At the HSE06 level, TaBO4 (I4_1/amd) shows a theoretical E_gap of 5.25 eV. According to PBE, ZnCsSbTe (P4/nmm) has a theoretical E_gap of 0.00 eV. At the HSE06 level, InRbTe2 (I4/mcm) shows a theoretical E_gap of 1.89 eV. At the HSE06 level, BeLi2F4 (Pbam) shows a theoretical E_gap of 11.15 eV. According to DD-r²SCANH, Na2B4O6(C2O4) (P1) has a theoretical E_gap of 7.92 eV. At the HSE06 level, Al3In2Li5S10 (C2) shows a theoretical E_gap of 4.01 eV. At the HSEsol level, TaRbS3 (P6_3mc) shows a theoretical E_gap of 0.82 eV. At the r²SCAN+rVV10 level, N2H8S4 (I-42d) shows a theoretical E_gap of 2.50 eV. According to HSEsol, stannite ZnCu2GeTe4 has a theoretical E_gap of 0.46 eV. According to PBE, AlLuB8 (Cmmm) has a theoretical E_gap of 0.00 eV. According to HSE06, BaLaAgTe3 (Cmcm) has a theoretical E_gap of 1.57 eV. According to PBE, RuFe2Si2 (C2/m) has a theoretical E_gap of 0.00 eV.